Calculated properties

sinoite (disilicon dinitride oxide), Hᵢ–B_Si complex, charge -1, spin 1/2, about C1 symmetry, nucleus: B with 1 O at 1.48 Å and 3 N at 1.59 to 1.61 Å, part of the defect, 2.97 Å from the atom with the most spin
functional: hybrid DFT (HSE06)
remark: this charge is never the stable one
quadrupole coupling eQVzz/h of ¹¹B: 0.25 MHz
field-gradient asymmetry η: 0.58
net spin on the atom (in its Voronoi cell): 0.000 electrons

boron nitride in #216, Hᵢ defect, charge 0, spin 1/2, about C3v symmetry, nucleus: B with 4 N at 1.54 to 1.57 Å, 2.23 Å from the atom with the most spin, mean of 3 alike
functional: hybrid DFT (HSE06)
quadrupole coupling eQVzz/h of ¹¹B: -0.20 MHz
field-gradient asymmetry η: 0.03
net spin on the atom (in its Voronoi cell): 0.022 electrons
net s spin on the atom (in its PAW sphere): 0.003 electrons
net p spin on the atom (in its PAW sphere): 0.003 electrons

beta-Si3N4 in P63/m, B on Si's site next to P on Si's site, charge +1, spin 1/2, about C1 symmetry, nucleus: B with 4 N at 1.56 to 1.71 Å, part of the defect, 1.71 Å from the atom with the most spin
functional: hybrid DFT (HSE06)
remark: the sign means little, as η is near 1
quadrupole coupling eQVzz/h of ¹¹B: -1.05 MHz
field-gradient asymmetry η: 0.93

alpha-quartz silicon(IV) oxide in #154, P_Si–B_Si complex, charge -1, spin 1/2, about C1 symmetry, nucleus: B with 4 O at 1.46 to 1.49 Å, part of the defect, 2.83 Å from the atom with the most spin
functional: hybrid DFT (HSE06)
remark: this charge is never the stable one
quadrupole coupling eQVzz/h of ¹¹B: 0.30 MHz
field-gradient asymmetry η: 0.84
net spin on the atom (in its Voronoi cell): -0.001 electrons
net s spin on the atom (in its PAW sphere): -0.001 electrons
net p spin on the atom (in its PAW sphere): -0.002 electrons

baddeleyite-type hafnium(IV) oxide, Bᵢ defect, charge +2, spin 1/2, about C1 symmetry, nucleus: B with 3 O at 1.44 to 1.48 Å and 3 Hf at 2.60 to 2.71 Å, part of the defect and with the most spin
functional: hybrid DFT (HSE06)
remark: this charge is never the stable one; the sign means little, as η is near 1
quadrupole coupling eQVzz/h of ¹¹B: -0.33 MHz
field-gradient asymmetry η: 0.95

diamond cubic elemental silicon, Cᵢ–B_Si complex, charge 0, spin 1/2, about C2v symmetry, nucleus: B with 1 C at 1.47 Å and 2 Si at 2.04 Å, part of the defect, 1.47 Å from the atom with the most spin
functional: hybrid DFT (HSE06)
quadrupole coupling eQVzz/h of ¹¹B: 4.87 MHz
field-gradient asymmetry η: 0.40
net spin on the atom (in its Voronoi cell): 0.003 electrons
net s spin on the atom (in its PAW sphere): -0.006 electrons
net p spin on the atom (in its PAW sphere): -0.013 electrons

4H-carborundum, Bᵢ defect, 4H polytype, charge +2, spin 1/2, about C3v symmetry, nucleus: B with 3 C at 1.66 to 1.67 Å and 3 Si at 2.15 Å, part of the defect and with the most spin
functional: r2SCAN on HSE06 geometries
quadrupole coupling eQVzz/h of ¹¹B: -0.46 MHz
net spin on the atom (in its Voronoi cell): 0.442 electrons

zinc-blende SiGe in F-43m, B on Ge's site next to interstitial H, an ordered alloy, charge -1, spin 1/2, about C3v symmetry, nucleus: B with 1 H at 1.32 Å and 3 Si at 2.05 Å, part of the defect, 3.06 Å from the atom with the most spin
functional: r2SCAN on HSE06 geometries
remark: this charge is never the stable one; probably depends on the cell's size
quadrupole coupling eQVzz/h of ¹¹B: 1.02 MHz
net spin on the atom (in its Voronoi cell): 0.106 electrons